the reaction RhCl(CO)2* + Si* → Rh(CO)2* + SiCl* on Rh(211) precovered with 3.7 Si per nm², 1.07 nm² cell | harmonic transition-state theory on RPBE//rev-vdW-DF2 (remark: a bond is so stretched that an adsorbate may be little more than its pieces; a ligand is bound by another atom than usual; an adsorbed state may be short-lived; it may split as it lands; may be too fast, as any rise to the separated fragments isn't counted) | log10 of the forward reaction rate per site in s⁻¹ at unit coverages and 200 °C 5.5 | log10 of the forward reaction rate per site in s⁻¹ at unit coverages and 300 °C 6.8 | log10 of the forward reaction rate per site in s⁻¹ at unit coverages and 400 °C 7.7
loss of one H atom from adsorbed H2O to the Ir(100) surface, leaving OH* and H* | harmonic transition-state theory on RPBE//rev-vdW-DF2 | log10 of the forward rate constant in s⁻¹ at 200 °C 5.3 | log10 of the forward rate constant in s⁻¹ at 300 °C 6.4 | log10 of the forward rate constant in s⁻¹ at 400 °C 7.2 | log10 of the reverse reaction rate per site in s⁻¹ at unit coverages and 300 °C 4.7 | log10 of the fraction of gas-phase collisions with the surface that lead to reaction at 300 °C -7.6